{"compound": "pristine (100) surface of TiN", "system": "reaction [C2H6N]* + Mo(PhEt)2 → [C2H6N]Mo(PhEt)* + PhEt (Mo(PhEt)2 = bis(ethylbenzene)molybdenum) at a full inhibitor layer of bis(dimethylamino)dimethylsilane (bound by SiMe2(NMe2)2 → SiC4H12N* + C2H6N*; 1.1 per nm²), at a gas pressure of 10 Pa, in a 1.78 nm² simulation cell", "method": "transition-state theory on rev-vdW-DF2//r2SCAN+rVV10", "remark": "not checked against measurements; from a constrained structure, not a true saddle; the true top may be higher; with estimated vibrations", "log10 of the first-order rate constant for reaction of the adsorbed species, in s⁻¹, at 250 °C": -6.7}
{"compound": "amorphous phase of In-Ga-Zn-O with 5:1:6 cation stoichiometry", "system": "H atom (of a hydroxyl; nearest O at 0.966 and 2.38 Å; its O has In at 2.16 Å (which has 6 O), Zn at 2.16 Å (5 O), Zn at 2.18 Å (5 O)) at interstitial H (charge +1; as a hydroxyl; nearest metals Zn at 2.6 Å, Zn at 2.6 Å, In at 2.6 Å, Zn at 2.8 Å and Zn at 2.8 Å)", "method": "r²SCAN", "remark": "such values missed their lab check, which had only other elements; a learned potential made the glass; includes a lasting rearrangement of the glass", "²H quadrupolar coupling constant (C_Q) [MHz]": 0.302, "EFG asymmetry parameter η": 0.04}
{"compound": "t-Hf0.5Zr0.5O2:La (P42/nmc) with 6.25% La on the cation sublattice and 1.56% charge-compensating V_O on the O sublattice", "system": "unstressed, disorder represented by a single Hf15Zr15La2O63 quasirandom cell", "method": "LDA", "remark": "the same calculation in r2SCAN+rVV10 missed its lab check", "tr(ε^S)/3 (static, relative)": 61.1, "minimum principal static dielectric constant (clamped, constant strain)": 22.7, "ε_2^S (static, ε_1^S ≤ ε_2^S ≤ ε_3^S, principal values)": 57.4, "highest principal static k value at fixed strain": 103.1}
{"compound": "Si(111) with a full layer of H, one on each top Si atom", "system": "etch step (*Si)SiH3 → *SiH + SiH2(g) (SiH2 leaving), surface unit cell of 1.15 nm²", "method": "ωB97M-V//r2SCAN+rVV10", "remark": "r2SCAN+rVV10 missed its lab check on barriers; a structure isn't fully relaxed; no saddle was found", "ΔE‡ [eV]": 2.71}
{"compound": "amorphous In-Ga-Zn oxide (In:Ga:Zn = 1:1:2)", "system": "H atom (neighbours Zn at 1.81 Å (which has 3 O), In at 1.82 Å (4 O); nearest O at 2.46 and 2.70 Å) at an O vacancy holding one H (charge +1; as H on metal; the missing O was bonded to 3 In and 1 Zn; nearest metals Zn at 1.9 Å, In at 2.2 Å, In at 2.3 Å, In at 2.7 Å and Zn at 3.6 Å)", "method": "LAK on r2SCAN geometries", "remark": "such values missed their lab check, which had only other elements; a learned potential made the glass; includes a lasting rearrangement of the glass; the sign means little, as η is near 1", "²H quadrupolar coupling constant (C_Q) [MHz]": 0.039, "EFG asymmetry parameter η": 0.91}
{"compound": "amorphous Ga-Zn-O with Ga:Zn = 2:1", "system": "H atom (neighbours Ga at 1.63 Å (which has 3 O), Zn at 1.92 Å (3 O); nearest O at 2.65 and 2.71 Å) at an O vacancy holding one H (charge 0; as H on metal; the missing O was bonded to 2 Ga and 1 Zn; nearest metals Zn at 1.9 Å, Ga at 2.0 Å, Ga at 2.5 Å, Ga at 2.7 Å and Ga at 3.2 Å)", "method": "HSE06 on r2SCAN geometries", "remark": "not checked against measurements; a learned potential made the glass; this form is never the stable one in HSE06", "isotropic hyperfine coupling a_iso(¹H) [MHz]": 21.7, "¹H hyperfine coupling tensor principal component (smallest in magnitude) [MHz]": 18.4, "¹H A-tensor principal value (middle by absolute value) [MHz]": 20.3, "¹H A-tensor principal value (largest by absolute value) [MHz]": 26.3}
{"compound": "isolated Al adatom at the A-type step (square microfacet) of Ru(0001)", "method": "r2SCAN+rVV10", "remark": "this method missed its lab check on metal adatoms; the slab's magnetism may be an artefact", "adatom binding energy at the foot of the step, relative to the free atom (negative if bound) [eV]": -5.610}
{"compound": "NbAs", "space_group": "I41md", "system": "free-standing 0.96 nm diameter [110] nanowire, 20 atoms per repeat, as Nb10As10, 300 K, current along the wire", "method": "PBEsol + non-self-consistent spin-orbit coupling on rescaled r2SCAN geometries", "remark": "not checked against measurements; partly reconstructed from the ideal cut", "conductance in the ballistic limit [G₀]": 3.63, "ballistic conductance per unit area [×10¹⁵ S/m²]": 0.396, "per-area ballistic conductance ratio (G/A)/(G/A)_bulk": 7.56, "σ/σ_bulk (same constant τ)": 5.68}